DFT results

With LDA, we obtain for Cu2 Rh1 (P-3m1, No. 164) a near-Fermi-level density of states (DOS, window half-width ≈ 0.4 eV) of 0.778 states/eV per atom.
Calculations on Pt5Cu4 (I4/mmm) with MACE-MPA-0 (machine-learned potential) yield a V/N of 14.1 Å³ per atom.